Computed values

Q: What does DFT (PBEsol) give for tetragonal Ni2CoFe2 (I4mm, #107)?
A: The D(E) averaged from about 0.2 eV below to about 0.2 eV above EF is 0.932 states/eV per atom, the spin polarization ratio near the Fermi energy is -62.29 % and the maximum spin magnetic moment on a single atom is 2.607 μ_B.

Q: What does DFT-LDA give for the C11b PdTi2 (110) surface (d_slab = 6.6 Å)?
A: The D(E) averaged from about 0.2 eV below to about 0.2 eV above EF is 1.771 states/eV per atom.

Q: What does optB88-vdW give for the monoclinic GaAgSeTe (010) surface (Cm, #8) (d_slab = 4.0 Å) (remark: doubtful: the cells may differ in a second way, such as a distortion that only some of them made, so their differences needn't come from the stated change)?
A: The D(E) averaged from about 0.2 eV below to about 0.2 eV above EF is 0.250 states/eV per atom.

Q: What does DFT-LDA give for a film with its surfaces parallel to the (001) planes of In (indium metal) (with a thickness of about 12 Å) (remark: doubtful)?
A: The D(E) averaged from about 0.2 eV below to about 0.2 eV above EF is 0.487 states/eV per atom.

Task: estimate the DFT (PBEsol) result for the orthorhombic Al3NiPtCo (010) surface (Amm2, #38) (d_slab = 8.2 Å).
Answer: D(E) averaged from about 0.2 eV below to about 0.2 eV above EF 0.449 states/eV per atom, spin polarization ratio near the Fermi energy -1.35 % and maximum spin magnetic moment on a single atom 0.249 μ_B

Task: estimate the PBE+D3(BJ) result for a 2D form of trigonal TiS2 (titanium disulphide) (P-3m1, #164) (3-layer stack) (remark: doubtful).
Answer: D(E) averaged from about 0.2 eV below to about 0.2 eV above EF 0.148 states/eV per atom

Task: estimate the WC result for MnNiTe2 (P-3m1).
Answer: D(E) averaged from about 0.2 eV below to about 0.2 eV above EF 0.509 states/eV per atom, mean magnitude of the group velocity on the Fermi surface 4.469 10⁵ m/s, spin polarization ratio near the Fermi energy 34.21 % and maximum spin magnetic moment on a single atom 3.852 μ_B

Task: estimate the DFT (PBEsol) result for CuVOTe (P4/nmm).
Answer: D(E) averaged from about 0.2 eV below to about 0.2 eV above EF 0.514 states/eV per atom, spin polarization ratio near the Fermi energy 74.85 % and maximum spin magnetic moment on a single atom 1.998 μ_B

Q: What does r²SCAN+rVV10 give for a sheet of TiOBr (Pmmn) (1 layer)?
A: The D(E) averaged from about 0.2 eV below to about 0.2 eV above EF is 0.501 states/eV per atom.

Task: estimate the DFT (PBE) result for the (001) surface of rock-salt TiC (Fm-3m) (4.3 Å film).
Answer: D(E) averaged from about 0.2 eV below to about 0.2 eV above EF 0.208 states/eV per atom

Q: What does r2SCAN meta-GGA give for rhombohedral AlGaPSb (R3m, #160) (remark: doubtful)?
A: The D(E) averaged from about 0.2 eV below to about 0.2 eV above EF is 0.013 states/eV per atom.

Q: What does WC give for the hexagonal BiMn2As (11-20) surface (P-6m2, #187) (d_slab = 3.8 Å)?
A: The D(E) averaged from about 0.2 eV below to about 0.2 eV above EF is 0.632 states/eV per atom, the spin polarization ratio near the Fermi energy is -4.15 % and the maximum spin magnetic moment on a single atom is 3.279 μ_B.